θ-Al2O3 (space group C2/m), vacancy of Al next to a vacancy of O, charge -2, spin 1/2, on the Al site with 4 O at a mean 1.77 Å and the O site with 3 Al at a mean 1.83 Å, about Cs symmetry, nucleus: Al with 4 O at 1.75 to 1.81 Å, 3.29 Å from the atom with the most spin / r2SCAN on HSE06 geometries / quadrupole coupling constant C_Q(²⁷Al): 5.99 MHz / Voronoi atomic spin population ρ: 0.009 electrons
α-gallium mononitride, chlorine at the nitrogen position, charge +2, atom: N with 4 Ga at 1.89 to 1.97 Å, 3.3 Å from the defect / HSE06 ΔSCF on r2SCAN geometries (remark: such values missed their lab check) / binding-energy shift of the N 1s photoemission peak from its position in the defect-free material: 0.95 eV
reaction cod* + O* → cyclo[CH2CH2CHCHCH2CHCHCH]* + OH* on Cu(111), cod: 1,5-cyclooctadiene / rev-vdW-DF2 (remark: not checked against measurements) / energy of reaction with all species adsorbed separately: -0.15 eV
beta-trisilicon tetranitride (space group P63/m), phosphorus at the silicon position complexed with the nitrogen vacancy, charge -3, spin 1/2, on the N site with 3 Si at a mean 1.74 Å, about Cs symmetry, nucleus: N with 2 Si at 1.62 to 1.63 Å, 2.75 Å from the atom with the most spin / DD-PBE0 on HSE06 geometries (remark: its atoms moved far from the named sites) / isotropic hyperfine parameter A_iso of ¹⁴N: 46.8 MHz / dipolar hyperfine coupling T of ¹⁴N (A∥ = A_iso + 2T): 5.53 MHz / C_Q(¹⁴N): -1.27 MHz / Voronoi atomic spin population ρ: 0.125 electrons